Calculated properties

Compound	System	Method	Remark	BE(Hf 4f7/2) relative to E_vac of the surface prior to adsorption (single-line experimental calibration) [eV]
(1̄11) face of monoclinic-phase HfO₂ hydroxylated to 2.3 terminal and 2.3 bridging OH nm⁻² with 2.3 coadsorbed H₂O nm⁻²	surface Hf atom (bonded to 6 O, and to S of the adsorbate; 1.9 Å below the adsorbate-free surface's top heavy atom) beside reacted H2S (split into SH (on Hf) and H (on O)), θ = 0.76 nm⁻²	PBEsol ΔSCF on r2SCAN+rVV10 geometries	its lab check passed, but had no case like this; its calibration, in a metal, may not carry over; other products may be lower; less sure for a transition metal in a compound	20.64